Computed values

SbSe2 (P6_3/mmc)
functional: HSE06+D3(BJ)
remark: doubtful: it includes the strain energy of another functional's geometry
structural energy difference relative to the C2/m form: 288.5 meV/atom

AsSb (Fm-3m)
functional: HSE12s
remark: doubtful: it includes the strain energy of another functional's geometry
structural energy difference relative to the C2/m form: 75.13 meV/atom

PdSi2 (I4/mmm)
functional: DFT (LDA)
remark: doubtful: it includes the strain energy of another functional's geometry
structural energy difference relative to the C2/m form: 232.2 meV/atom

titanium(IV) sulfide (P6_3/mmc)
functional: DFT (LDA)
remark: doubtful: it includes the strain energy of another functional's geometry
structural energy difference relative to the C2/m form: -32.43 meV/atom

YO2 (P42/mnm)
functional: DFT (LDA)
remark: doubtful: it includes the strain energy of another functional's geometry
structural energy difference relative to the C2/m form: 570.3 meV/atom

GdO2 (P42/mnm)
functional: SevenNet-l3i5 (machine-learned potential)
structural energy difference relative to the C2/m form: 355.3 meV/atom

InZnY (P-6m2)
functional: AM05
remark: doubtful: it includes the strain energy of another functional's geometry
structural energy difference relative to the C2/m form: 3.49 meV/atom

SrHOCl (P3m1)
functional: AM05
remark: doubtful: it includes the strain energy of another functional's geometry
structural energy difference relative to the C2/m form: 21.55 meV/atom

C (Fd-3m)
functional: DFT (LDA)
remark: doubtful: it includes the strain energy of another functional's geometry
structural energy difference relative to the C2/m form: -228.8 meV/atom

molybdenum diphosphide (Cmc2_1)
functional: PBEsol+SOC
remark: doubtful: it includes the strain energy of another functional's geometry
structural energy difference relative to the C2/m form: -16.89 meV/atom

germania (I4_1/amd)
functional: rigid-ion Morse (force field)
structural energy difference relative to the C2/m form: -84.59 meV/atom

NiPdFe (I4mm)
functional: DFT-PBEsol
structural energy difference relative to the C2/m form: 8.55 meV/atom
VRH Poisson's ratio: 0.316
longitudinal wave velocity of the polycrystalline aggregate: 5.669 km/s
polycrystalline shear wave velocity: 2.941 km/s
elastic Debye temperature θD: 425.4 K